Computed values

Compound  Space group  Method  Result
monoclinic Mn3OF5  C2/m  r2SCAN+U  O magnetic moment -0.08 μB
triclinic C22H28N2O6  P-1  r2SCAN+rVV10  density-of-states mass of conduction electrons 9.4 m₀; N_C (300 K) 7.2e+20 per cm³; E_CB2 − E_CB1 1.48 eV; effective mass of holes 18 m₀; hole density-of-states effective mass 9.8 m₀; 300 K effective density of valence-band states N_V 7.7e+20 per cm³
orthorhombic Au2Ag2Mg7  Imm2  r2SCAN  atomic volume 19.1 A^3/atom
TiPd6Cu5  Cmmm  r2SCAN  interband ε_2 averaged over 800–2500 nm 41
cryolite-type CuNa3F6  -  r2SCAN  enthalpy of formation -2.53 eV per atom
tetragonal Ga2Pt2CoMnTi2  P-4m2  r2SCAN  magnetization M 0.16 μB/atom
tetragonal Pt3PdLa2Si4  P-4m2  r2SCAN  mean Bader charge on lanthanum atoms 1.62 e; mean Bader charge on palladium atoms -0.69 e; mean Bader charge on platinum atoms -1.70 e; mean Bader charge on silicon atoms 0.64 e
GaSn2Ge  I-42d  r2SCAN  lightness (L*) 63; a* value 5; CIELAB b* -6; C* 8
SrCu4Al4  I4/m  r2SCAN  imaginary part of the interband dielectric function at 0.5 eV 28; imaginary part of the interband dielectric function at 0.75 eV 26; imaginary part of the interband dielectric function at 1 eV 44; imaginary part of the interband dielectric function at 1.25 eV 45; imaginary part of the interband dielectric function at 1.5 eV 36; imaginary part of the interband dielectric function at 2 eV 29
cubic Ti2AgS4  Fd-3m  r2SCAN  enthalpy of formation -1.26 eV per atom
triclinic NiNaCl4  P-1  r2SCAN+U+rVV10 shifted to the HSE06 gap  n(589 nm) at 25° from the b axis 2.46; principal refractive index at 589 nm (axis inclined 25° to c) 1.92; refractive index at 589 nm in a direction 37° from the a axis 1.82
SrMg11Cu  C2/m  r2SCAN  DOS at the Fermi level 0.48 per eV per atom
tetragonal GaAgBa4  P4/mmm  r2SCAN+rVV10  shear modulus μ 9.7 GPa; Young's modulus 24.4 GPa; Poisson coefficient 0.26; crystallographic density D_x 4.69 g cm⁻³; hydrostatic bulk modulus 16.4 GPa; universal anisotropy factor A_U 0.22
NiFeTe2  P-4m2  r2SCAN+rVV10  theoretical band gap with SOC 0.00 eV
CrPd12Au3  P4/mmm  r2SCAN  Cr 3d orbital occupancy per atom 4.8; occupied Cr 3d band center relative to the Fermi level -1.82 eV; Pd 4d orbital occupancy per atom 9.3; occupied Pd 4d band center relative to the Fermi level -2.39 eV; Au 5d orbital occupancy per atom 9.7; occupied Au 5d band center relative to the Fermi level -3.96 eV
orthorhombic TiHfAs  Pnma  r2SCAN  DOS at the Fermi level (SOC included) 0.62 per eV per atom
Ba2YNi3O7  Pmmm  HSE06  magnitude of the largest Ni magnetic moment within atomic spheres 1.55 μB; magnitude of the largest O magnetic moment within atomic spheres 0.11 μB
cubic Fe5Ta  F-43m  r2SCAN  saturation magnetisation μ_0M_s 1.77 T; P(E_F) -17 %
monoclinic AuCa2As2  C2/m  r2SCAN  Ca 3d projected DOS at the Fermi level (states/eV per Ca atom) 0.027; Au 5d projected DOS at the Fermi level (states/eV per Au atom) 0.016; As 4s projected DOS at the Fermi level (states/eV per As atom) 0.013; As 4p projected DOS at the Fermi level (states/eV per As atom) 0.048
triclinic C19H13NO  P-1  HSE06  theoretical direct band gap 3.12 eV; theoretical band gap with SOC 3.07 eV
monoclinic ZnRuLa  P2_1/c  r2SCAN  DOS at the Fermi level 0.50 per eV per atom
Li3MnCr2Se6  C2/m  r2SCAN  unsigned quadrupole coupling constant (QCC) of Cr 2.08 MHz; highest nuclear quadrupole resonance frequency of chromium 1.06 MHz
YbNi4Tl  F-43m  r2SCAN  saturation magnetisation μ_0M_s 0.12 T; P(E_F) -45 %
WMoO6  R3m  r2SCAN  W 5d orbital occupancy per atom 3.0; tungsten 5d band centre (filled states only, valence band top at zero) -4.31 eV; Mo 4d orbital occupancy per atom 3.3; molybdenum 4d band centre (filled states only, valence band top at zero) -4.52 eV; O 2p orbital occupancy per atom 4.7; oxygen 2p band centre (filled states only, valence band top at zero) -2.72 eV